DFT results

- LaCd(110) [Pm-3m] on top of Ta(110) [Im-3m]: r2SCAN+rVV10 work of separation 2.86 J/m2, minimum distance across the interface d_min 2.97 angstrom, V_CPD -1.79 eV
- Ni(110) [Fm-3m] on top of Ti2C(110) [Fd-3m]: r2SCAN+rVV10 work of separation 4.11 J/m2, minimum distance across the interface d_min 2.21 angstrom, V_CPD 0.720 eV
- CaO2(001) [I4/mmm] on top of ZrO2(11-1) [P2_1/c]: r2SCAN+rVV10 work of separation 1.00 J/m2, minimum distance across the interface d_min 2.16 angstrom, interface dipole potential -0.589 eV
- Mo5Si3(110) [I4/mcm] on top of ScB2(10-11) [P6/mmm]: r2SCAN+rVV10 work of separation 3.80 J/m2, minimum distance across the interface d_min 2.12 angstrom, V_CPD 0.804 eV